Computed values

1. monoclinic RbOsO₄F (C2/m), 189Os Mössbauer spectrum: DFT (r2SCAN) Os IS (vs. 189Ir source) -3.41 mm/s
2. orthorhombic Ba₂CaOsN₄ (Pmmn), 189Os Mössbauer spectrum: DFT (r2SCAN) Os IS (vs. 189Ir source) -2.26 mm/s
3. rhombohedral Sc₄OsCu₂Ga (R3̄m), 189Os Mössbauer spectrum: DFT (r2SCAN) Os IS (vs. 189Ir source) -1.82 mm/s
4. monoclinic Tl₃OsCl₇ (Cm), 189Os Mössbauer spectrum: r2SCAN+rVV10 Os IS (vs. 189Ir source) 1.05 mm/s
5. rhombohedral Cs₄OsO₆ (R3̄c), 189Os Mössbauer spectrum: DFT (r2SCAN) Os IS (vs. 189Ir source) -2.64 mm/s
6. orthorhombic OsOF₅ (Pnma), 189Os Mössbauer spectrum: r2SCAN+rVV10 Os IS (vs. 189Ir source) -1.83 mm/s
7. rhombohedral Ca₂AgOsO₆ (R3), 189Os Mössbauer spectrum: DFT (r2SCAN) Os IS (vs. 189Ir source) -1.58 mm/s
8. monoclinic Na₂AgOsCl₈ (P2/m), 189Os Mössbauer spectrum: r2SCAN+rVV10 Os IS (vs. 189Ir source) 0.57 mm/s